First-principles data

[r2SCAN+rVV10] a free-standing (11-20) film of 10 cation layers cut from wurtzite (P63mc) AlN, with 1 HCl taken up on each face per 27 Å² cell (remark: not checked against measurements): ⟨d_bond⟩ in cation layer 1 from the surface (both faces averaged) = 1.888 Å, ⟨d_bond⟩ in cation layer 2 from the surface (both faces averaged) = 1.878 Å, ⟨d_bond⟩ in cation layer 3 from the surface (both faces averaged) = 1.892 Å, ⟨d_bond⟩ in cation layer 4 from the surface (both faces averaged) = 1.887 Å, ⟨d_bond⟩ in cation layer 5 from the surface (both faces averaged) = 1.888 Å